First-principles data

Formula	Space group	Method	ρ [g/cm3]
zinc chromate	C2/m, #12	r²SCAN	4.10